Relaxed structures from a DFT study of Cr on Ga's site at the As core of the Lomer edge dislocation in GaAs (F-43m)

They can include metastable forms and reference structures, such as a clean host or a free molecule. Learned potentials proposed many of the starting structures, and made any amorphous part.

The defect in the dipole's cell (As280CrGa279, charge -2, net moment 3 μB), relaxed in r2SCAN:
560
Lattice="19.9079 -20.1493 -2.0116 19.9108 20.1493 1.9971 0 0 16.0337" pbc="T T T"
Ga 27.803 -0.66 -0.054
Ga 19.937 -18 -0.008
As 22.037 -16.566 -0.009
As 18.066 -16.5 -0.007
Ga 24.431 -12.289 -0.01
Ga 20.443 -12.244 -0.007
Ga 16.54 -12.143 -0.006
Ga 12.622 -11.984 -0.005
As 26.509 -10.895 -0.01
As 18.529 -10.754 -0.006
As 22.456 -10.811 -0.008
As 10.603 -10.682 -0.004
As 14.631 -10.681 -0.006
Ga 8.633 -6.673 -0.003
Ga 12.599 -6.675 -0.005
Ga 16.504 -6.561 -0.005
Ga 20.38 -6.472 -0.007
Ga 24.393 -6.467 -0.01
Ga 28.48 -6.393 -0.012
Ga 32.568 -6.387 -0.011
As 10.617 -5.361 -0.004
As 6.727 -5.221 -0.003
As 14.506 -5.224 -0.004
As 18.364 -5.036 -0.006
As 22.331 -5.027 -0.007
As 26.371 -4.982 -0.008
As 34.68 -4.974 -0.013
As 30.524 -4.874 -0.011
Ga 9.405 -1.235 -0.004
Ga 11.841 -1.235 -0.004
Ga 5.552 -0.82 -0.002
Ga 15.7 -0.818 -0.005
Ga 1.534 -0.738 0
Ga 19.737 -0.725 0.001
Ga 23.815 -0.677 -0.013
Ga 37.311 -0.694 -0.014
Ga 33.231 -0.622 -0.009
As 19.548 -19.401 1.996
Ga 18.292 -15.088 1.997
Ga 22.253 -15.142 1.995
As 20.329 -13.666 1.997
As 24.343 -13.742 1.994
As 16.467 -13.52 1.997
Ga 18.533 -9.359 1.997
Ga 22.462 -9.363 1.996
Ga 26.504 -9.403 1.993
Ga 10.61 -9.337 1.999
Ga 14.625 -9.334 1.998
As 8.604 -8.015 2.001
As 12.62 -8.02 1.999
As 16.578 -7.933 1.998
As 20.475 -7.9 1.997
As 24.472 -7.931 1.995
As 28.509 -7.89 1.994
Ga 10.62 -4.028 2
Ga 6.847 -3.859 2.001
Ga 14.395 -3.86 2
Ga 18.179 -3.618 1.997
Ga 22.16 -3.585 1.996
Ga 26.248 -3.517 1.996
Ga 34.81 -3.514 1.991
Ga 30.502 -3.368 1.993
As 8.796 -2.51 2
As 12.445 -2.513 2.001
As 5.12 -2.212 2.003
As 16.123 -2.214 1.998
As 20.07 -2.145 1.997
As 24.089 -2.115 1.997
As 36.982 -2.116 1.989
As 28.234 -2.016 1.994
As 32.814 -2.019 1.993
Ga 8.184 1.91 2.002
Ga 13.062 1.909 1.999
Ga 4.049 2.1 2.004
Ga 17.197 2.105 1.998
Cr 24.936 2.118 1.999
Ga 21.248 2.207 1.997
Ga 35.915 2.212 1.991
Ga 28.708 2.648 1.995
Ga 32.224 2.684 1.992
As 10.618 3.102 2.001
As 6.239 3.465 2.002
As 15 3.468 1.999
As 19.107 3.597 1.999
As 23.064 3.769 1.996
As 26.631 3.839 1.996
As 34.257 3.929 1.991
As 30.459 4.252 1.993
Ga 8.6 7.713 2.001
Ga 12.631 7.714 2.001
Ga 16.705 7.867 2
Ga 20.684 7.922 1.997
Ga 24.589 8.003 1.996
Ga 28.498 8.155 1.994
As 10.615 9.234 2.001
As 14.627 9.26 2.001
As 18.673 9.354 1.998
As 22.605 9.402 1.996
As 26.497 9.47 1.995
Ga 24.642 13.589 1.995
Ga 16.75 13.687 1.999
Ga 20.766 13.678 1.997
As 18.815 15.126 1.998
As 22.783 15.115 1.996
Ga 19.944 -18 4
As 22.041 -16.565 3.999
As 18.076 -16.498 4.001
Ga 24.431 -12.289 3.998
Ga 20.443 -12.244 4
Ga 16.54 -12.143 4.001
Ga 12.621 -11.987 3.999
As 26.509 -10.895 3.997
As 18.529 -10.754 4.001
As 22.456 -10.811 4
As 10.603 -10.684 4
As 14.63 -10.683 4.001
Ga 8.633 -6.674 4.005
Ga 12.599 -6.676 4.003
Ga 16.504 -6.561 4.002
Ga 20.38 -6.472 4
Ga 24.393 -6.467 4
Ga 28.48 -6.393 4
Ga 32.568 -6.387 3.997
As 10.617 -5.362 4.004
As 6.728 -5.221 4.005
As 14.507 -5.225 4.003
As 18.364 -5.036 4.001
As 22.331 -5.026 3.998
As 26.372 -4.982 4
As 34.681 -4.974 3.996
As 30.524 -4.873 3.997
Ga 9.405 -1.235 4.004
Ga 11.841 -1.235 4.005
Ga 5.552 -0.82 4.006
Ga 15.7 -0.818 4.002
Ga 1.534 -0.738 4.008
Ga 19.736 -0.725 3.994
Ga 23.814 -0.676 4.006
Ga 27.804 -0.661 4.042
Ga 37.311 -0.694 3.993
Ga 33.23 -0.622 3.995
As 7.751 0.529 4.006
As 13.494 0.528 4.003
As 3.676 0.697 4.008
As 17.577 0.698 3.999
As 21.632 0.762 3.988
As 25.731 0.813 4.005
As 35.428 0.83 3.996
As 29.272 1.314 3.998
As 31.758 1.339 3.994
Ga 10.617 4.629 4.005
Ga 6.402 4.909 4.006
Ga 14.831 4.911 4.003
Ga 18.883 5.018 4.003
Ga 22.796 5.102 3.999
Ga 26.642 5.262 3.968
Ga 34.361 5.301 3.994
Ga 30.502 5.562 3.989
As 8.581 6.207 4.005
As 12.65 6.208 4.004
As 16.79 6.414 4.004
As 20.777 6.525 4.017
As 24.652 6.637 4.006
As 28.483 6.811 3.99
As 32.516 6.826 3.992
Ga 10.615 10.741 4.005
Ga 14.636 10.751 4.005
Ga 18.675 10.794 4.004
Ga 22.606 10.793 4.001
Ga 26.512 10.816 3.997
As 16.666 12.227 4.004
As 24.561 12.22 4
As 12.63 12.263 4.005
As 20.665 12.255 4.002
Ga 22.977 16.528 4.001
Ga 19.002 16.558 4.003
As 21.089 18.005 4.001
As 19.55 -19.401 6.004
Ga 18.296 -15.087 6.006
Ga 22.256 -15.142 6.003
As 20.332 -13.665 6.005
As 24.345 -13.742 6.002
As 16.472 -13.519 6.006
Ga 18.532 -9.359 6.005
Ga 22.461 -9.365 6.004
Ga 26.504 -9.406 6.002
Ga 10.61 -9.339 6.004
Ga 14.625 -9.336 6.005
As 8.607 -8.015 6.01
As 12.62 -8.021 6.006
As 16.577 -7.934 6.006
As 20.474 -7.9 6.003
As 24.471 -7.933 6.003
As 28.509 -7.894 6.001
Ga 10.62 -4.028 6.008
Ga 6.847 -3.859 6.009
Ga 14.394 -3.862 6.008
Ga 18.177 -3.618 6.003
Ga 22.149 -3.592 6.002
Ga 26.244 -3.528 6.01
Ga 34.813 -3.514 6
Ga 30.527 -3.386 6.011
As 8.796 -2.51 6.008
As 12.445 -2.513 6.009
As 5.121 -2.212 6.011
As 16.12 -2.215 6.006
As 20.066 -2.141 6
As 24.079 -2.122 6.006
As 28.256 -2.053 6.026
As 36.983 -2.115 5.997
As 32.819 -2.018 6.001
Ga 8.185 1.91 6.01
Ga 13.062 1.909 6.007
Ga 4.052 2.1 6.012
Ga 17.197 2.102 6.003
Ga 21.222 2.153 5.997
Ga 25.15 2.16 5.991
Ga 35.931 2.211 5.999
Ga 28.783 2.668 5.99
Ga 32.253 2.673 5.996
As 10.62 3.102 6.008
As 6.241 3.466 6.01
As 15.002 3.466 6.007
As 19.113 3.587 6.003
As 23.091 3.647 5.983
As 26.76 3.924 6
As 34.277 3.929 5.999
As 30.518 4.269 5.999
Ga 8.601 7.713 6.009
Ga 12.633 7.714 6.009
Ga 16.707 7.866 6.009
Ga 20.682 7.927 6.019
Ga 24.595 8.011 6.003
Ga 28.496 8.153 5.992
As 10.616 9.234 6.009
As 14.628 9.26 6.009
As 18.672 9.357 6.014
As 22.607 9.403 6.008
As 26.501 9.475 6.004
Ga 24.642 13.589 6.003
Ga 16.75 13.687 6.009
Ga 20.766 13.679 6.007
As 18.816 15.126 6.007
As 22.783 15.115 6.005
Ga 19.945 -18 8.009
As 22.042 -16.565 8.007
As 18.078 -16.498 8.01
Ga 24.432 -12.289 8.007
Ga 20.444 -12.244 8.01
Ga 16.543 -12.142 8.01
Ga 12.626 -11.984 8.012
As 26.51 -10.896 8.006
As 18.531 -10.753 8.01
As 22.457 -10.811 8.008
As 10.611 -10.676 8.013
As 14.634 -10.68 8.011
Ga 8.635 -6.673 8.013
Ga 12.598 -6.679 8.012
Ga 16.503 -6.562 8.01
Ga 20.376 -6.475 8.008
Ga 24.389 -6.473 8.009
Ga 28.481 -6.398 8.007
Ga 32.571 -6.393 8.007
As 10.618 -5.361 8.013
As 6.729 -5.22 8.014
As 14.505 -5.226 8.012
As 18.362 -5.036 8.008
As 22.327 -5.03 8.007
As 26.368 -4.99 8.011
As 34.68 -4.973 8.004
As 30.529 -4.884 8.01
Ga 9.403 -1.236 8.013
Ga 11.839 -1.237 8.013
Ga 5.553 -0.82 8.015
Ga 15.692 -0.82 8.011
Ga 1.536 -0.738 8.017
Ga 19.712 -0.738 8.008
Ga 23.75 -0.701 8.011
Ga 37.313 -0.694 8.002
Ga 27.817 -0.636 8.012
Ga 33.239 -0.625 8.005
As 7.752 0.529 8.014
As 13.491 0.528 8.012
As 3.677 0.697 8.017
As 17.567 0.697 8.009
As 21.604 0.748 8.006
As 25.634 0.82 8.023
As 35.432 0.833 8.003
As 29.277 1.337 8.004
As 31.765 1.338 8.003
Ga 10.62 4.629 8.013
Ga 6.404 4.909 8.015
Ga 14.838 4.909 8.011
Ga 18.894 5.008 8.009
Ga 22.855 5.046 7.994
Ga 26.676 5.295 8.002
Ga 34.368 5.301 8.003
Ga 30.519 5.567 8.003
As 8.584 6.207 8.013
As 12.655 6.207 8.012
As 16.801 6.41 8.011
As 20.817 6.483 8.007
As 24.665 6.632 8.007
As 28.511 6.832 8.005
As 32.529 6.833 8.004
Ga 10.617 10.74 8.014
Ga 14.637 10.749 8.013
Ga 18.675 10.796 8.017
Ga 22.609 10.795 8.01
Ga 26.515 10.817 8.008
As 16.667 12.228 8.015
As 24.564 12.221 8.009
As 12.632 12.261 8.012
As 20.667 12.256 8.012
Ga 22.978 16.529 8.009
Ga 19.003 16.56 8.011
As 21.089 18.006 8.01
As 19.55 -19.401 10.013
Ga 18.296 -15.087 10.015
Ga 22.256 -15.142 10.012
As 20.332 -13.665 10.014
As 24.345 -13.742 10.011
As 16.472 -13.519 10.015
Ga 18.532 -9.359 10.015
Ga 22.46 -9.367 10.013
Ga 26.503 -9.407 10.01
Ga 10.61 -9.339 10.021
Ga 14.625 -9.335 10.017
As 8.607 -8.015 10.017
As 12.62 -8.02 10.018
As 16.578 -7.932 10.016
As 20.474 -7.9 10.013
As 24.469 -7.936 10.012
As 28.51 -7.896 10.01
Ga 10.619 -4.029 10.018
Ga 6.846 -3.86 10.018
Ga 14.392 -3.862 10.016
Ga 18.172 -3.622 10.014
Ga 22.141 -3.599 10.012
Ga 26.233 -3.526 10.012
Ga 34.814 -3.514 10.008
Ga 30.525 -3.376 10.01
As 8.795 -2.51 10.017
As 12.444 -2.513 10.018
As 5.121 -2.212 10.019
As 16.118 -2.215 10.015
As 20.06 -2.146 10.014
As 24.067 -2.127 10.014
As 36.984 -2.115 10.006
As 28.23 -2.031 10.011
As 32.822 -2.016 10.01
Ga 8.186 1.91 10.018
Ga 13.06 1.909 10.016
Ga 4.053 2.1 10.021
Ga 17.193 2.1 10.014
Ga 21.209 2.145 10.014
Ga 25.126 2.2 10.013
Ga 35.933 2.212 10.008
Ga 28.787 2.671 10.012
Ga 32.255 2.673 10.008
As 10.62 3.103 10.017
As 6.241 3.466 10.019
As 15.001 3.466 10.016
As 19.109 3.585 10.015
As 23.073 3.649 10.013
As 26.766 3.931 10.012
As 34.279 3.93 10.008
As 30.521 4.271 10.01
Ga 8.602 7.712 10.018
Ga 12.636 7.712 10.017
Ga 16.714 7.862 10.016
Ga 20.703 7.9 10.014
Ga 24.595 8.004 10.012
Ga 28.507 8.164 10.011
As 10.619 9.232 10.017
As 14.634 9.257 10.016
As 18.688 9.341 10.015
As 22.61 9.4 10.013
As 26.502 9.471 10.011
Ga 24.644 13.591 10.012
Ga 16.749 13.691 10.016
Ga 20.767 13.681 10.014
As 18.816 15.128 10.015
As 22.784 15.117 10.013
Ga 19.944 -18 12.017
As 22.041 -16.565 12.016
As 18.077 -16.498 12.019
Ga 24.431 -12.289 12.016
Ga 20.442 -12.245 12.019
Ga 16.541 -12.143 12.02
Ga 12.621 -11.987 12.025
As 26.509 -10.896 12.015
As 18.529 -10.754 12.019
As 22.456 -10.812 12.018
As 10.603 -10.684 12.026
As 14.63 -10.682 12.022
Ga 8.633 -6.674 12.023
Ga 12.599 -6.676 12.021
Ga 16.504 -6.561 12.021
Ga 20.376 -6.475 12.018
Ga 24.389 -6.473 12.015
Ga 28.481 -6.398 12.014
Ga 32.572 -6.394 12.011
As 10.616 -5.362 12.022
As 6.728 -5.221 12.022
As 14.506 -5.224 12.021
As 18.363 -5.035 12.021
As 22.328 -5.03 12.018
As 26.368 -4.99 12.013
As 34.682 -4.975 12.011
As 30.529 -4.885 12.01
Ga 9.403 -1.236 12.021
Ga 11.839 -1.236 12.022
Ga 5.552 -0.82 12.024
Ga 15.692 -0.82 12.02
Ga 1.536 -0.738 12.025
Ga 19.712 -0.738 12.02
Ga 23.75 -0.701 12.016
Ga 37.313 -0.694 12.011
Ga 27.817 -0.636 12.01
Ga 33.24 -0.625 12.014
As 7.752 0.529 12.023
As 13.491 0.528 12.021
As 3.677 0.697 12.025
As 17.567 0.697 12.02
As 21.604 0.748 12.022
As 25.633 0.82 12.003
As 35.432 0.833 12.013
As 29.277 1.337 12.019
As 31.766 1.338 12.014
Ga 10.62 4.629 12.022
Ga 6.404 4.908 12.023
Ga 14.838 4.909 12.021
Ga 18.894 5.008 12.022
Ga 22.855 5.047 12.033
Ga 26.676 5.295 12.023
Ga 34.368 5.301 12.013
Ga 30.519 5.567 12.017
As 8.584 6.207 12.022
As 12.655 6.207 12.021
As 16.801 6.41 12.02
As 20.817 6.483 12.02
As 24.665 6.632 12.018
As 28.511 6.832 12.016
As 32.529 6.833 12.015
Ga 10.618 10.737 12.021
Ga 14.639 10.747 12.02
Ga 18.676 10.795 12.013
Ga 22.609 10.795 12.016
Ga 26.515 10.818 12.014
As 16.668 12.227 12.017
As 24.564 12.221 12.015
As 12.634 12.257 12.021
As 20.667 12.256 12.016
Ga 22.978 16.529 12.018
Ga 19.004 16.559 12.019
As 21.09 18.006 12.018
As 19.548 -19.402 14.021
Ga 18.292 -15.088 14.024
Ga 22.253 -15.142 14.021
As 20.329 -13.666 14.023
As 24.343 -13.742 14.02
As 16.467 -13.52 14.024
Ga 18.532 -9.359 14.023
Ga 22.461 -9.365 14.022
Ga 26.503 -9.406 14.019
Ga 10.61 -9.337 14.027
Ga 14.625 -9.334 14.024
As 8.604 -8.015 14.027
As 12.62 -8.019 14.025
As 16.578 -7.933 14.024
As 20.474 -7.9 14.023
As 24.471 -7.933 14.021
As 28.508 -7.894 14.019
Ga 10.619 -4.028 14.026
Ga 6.846 -3.86 14.027
Ga 14.395 -3.861 14.026
Ga 18.178 -3.617 14.026
Ga 22.149 -3.593 14.022
Ga 26.244 -3.528 14.015
Ga 34.813 -3.516 14.016
Ga 30.528 -3.387 14.009
As 8.795 -2.51 14.026
As 12.445 -2.513 14.026
As 5.12 -2.212 14.028
As 16.121 -2.214 14.024
As 20.067 -2.141 14.028
As 24.078 -2.123 14.021
As 28.256 -2.053 13.996
As 36.983 -2.116 14.015
As 32.82 -2.019 14.018
Ga 8.185 1.91 14.027
Ga 13.062 1.909 14.025
Ga 4.052 2.1 14.029
Ga 17.197 2.102 14.025
Ga 21.221 2.153 14.032
Ga 25.15 2.16 14.034
Ga 35.932 2.211 14.018
Ga 28.783 2.668 14.034
Ga 32.254 2.674 14.02
As 10.62 3.102 14.026
As 6.24 3.466 14.028
As 15.002 3.467 14.025
As 19.112 3.587 14.028
As 23.09 3.647 14.043
As 26.76 3.924 14.024
As 34.278 3.93 14.017
As 30.518 4.269 14.021
Ga 8.601 7.712 14.026
Ga 12.633 7.713 14.025
Ga 16.707 7.866 14.023
Ga 20.683 7.926 14.009
Ga 24.595 8.011 14.021
Ga 28.496 8.153 14.03
As 10.617 9.233 14.026
As 14.629 9.259 14.025
As 18.672 9.356 14.015
As 22.607 9.404 14.018
As 26.502 9.475 14.018
Ga 24.642 13.589 14.02
Ga 16.751 13.687 14.023
Ga 20.767 13.679 14.021
As 18.816 15.126 14.023
As 22.784 15.115 14.021
As 7.751 0.529 16.031
As 13.494 0.528 16.029
As 3.675 0.696 16.033
As 17.577 0.698 16.029
As 21.633 0.762 16.04
As 25.729 0.815 16.022
As 35.428 0.83 16.02
As 29.273 1.314 16.026
As 31.758 1.339 16.023
Ga 10.617 4.629 16.03
Ga 6.401 4.909 16.032
Ga 14.831 4.911 16.029
Ga 18.882 5.018 16.027
Ga 22.796 5.102 16.028
Ga 34.361 5.301 16.022
Ga 30.503 5.563 16.03
As 8.581 6.207 16.031
As 12.65 6.208 16.03
As 16.79 6.415 16.028
As 20.777 6.525 16.01
As 24.652 6.638 16.019
As 28.483 6.81 16.031
As 32.517 6.826 16.026
Ga 10.616 10.74 16.03
Ga 14.636 10.75 16.029
Ga 18.675 10.795 16.025
Ga 22.606 10.793 16.025
Ga 26.512 10.816 16.026
As 16.666 12.227 16.027
As 24.561 12.22 16.024
As 12.631 12.262 16.03
As 20.665 12.255 16.026
Ga 22.977 16.528 16.026
Ga 19.002 16.558 16.027
As 21.089 18.005 16.026
Ga 26.641 5.261 16.057
